First-principles data

We ran r2SCAN+rVV10 on monoclinic CsCuTe (C2/m) and found that its Te 5p electron count per atom (filled states) is 5.1 and its normalized first moment of the occupied Te 5p projected density of states about the VBM is -3.12 eV.

We ran DFT-r2SCAN on orthorhombic GaHfSi (Cmcm) and found that its modulus of the gallium nuclear quadrupole coupling e²Qq/h is 13.2 MHz, its Ga NQR frequency ν_NQR (highest line) is 6.74 MHz, its EFG Vzz (Si) is 4.29 ×10²¹ V/m² and its electric field gradient asymmetry η at the silicon nucleus is 0.56.

When tetragonal INTh (P4/nmm) is calculated with r2SCAN+rVV10, the modulus of the nitrogen nuclear quadrupole coupling e²Qq/h is 0.353 MHz, the N NQR frequency ν_NQR (highest line) is 0.265 MHz, the EFG Vzz (I) is -4.91 ×10²¹ V/m², the electric field gradient asymmetry η at the iodine nucleus is 0.00, the modulus of the iodine nuclear quadrupole coupling e²Qq/h is 81.6 MHz and the I NQR frequency ν_NQR (highest line) is 24.5 MHz.

When orthorhombic Ag3BaLa (Cmcm) is calculated with DFT-r2SCAN, the net spin moment is 0.08 Bohr magnetons per atom.

We ran DFT-r2SCAN on triclinic HLi4O15P5 (P-1) and found that its C44 is 27.4 GPa, its C55 is 37.7 GPa, its C66 is 39.9 GPa, its C14 is 8.3 GPa, its C15 is -1.3 GPa and its C16 is -8.7 GPa.

When tetragonal F8InK2Pu (I-4m2) is calculated with DFT-HSE06, the theoretical energy gap is 2.91 eV.

When C15 YIr2 (Fd-3m) is calculated with DFT-r2SCAN, the free-carrier plasma frequency is 2.44 eV, the RMS Fermi velocity is 2.80 ×10⁵ m/s and the ρλ is 26.2 ×10⁻¹⁶ Ω m².

When monoclinic Ba3Mn2NbO9 (C2/m) is calculated with r2SCAN+U, the electron effective mass is 1.10 m0.

We ran r2SCAN+U shifted to the HSE06 gap on triclinic NaO6Si2Ti and found that its photon energy at which the direct absorption coefficient reaches 1 μm⁻¹ is 3.18 eV, its theoretical optical absorption onset relative to Eg is 0.19 eV, its photon energy at which the direct absorption coefficient reaches 10 μm⁻¹ is 6.24 eV, its direct absorption coefficient at 589 nm is 0.00 per μm and its maximum theoretical PV efficiency for a 0.5-micrometer-thick absorber (direct absorption only) is 1.8 %.

When C30H32N2 (P-1) is calculated with r2SCAN+rVV10, the effective electron mass at 2° to the a* axis is 2.1 m0, the electron effective mass at 6° from the c axis is 5.4 m0 and the effective electron mass at 6° to the b* axis is 13 m0.

We ran DFT-HSE06 on rhombohedral MgO24Rh3S6 (R3) and found that its theoretical Eg^dir is 0.72 eV.

When C10H13NO6 (P1) is calculated with r2SCAN+rVV10, the electron effective mass is 9.90 m0.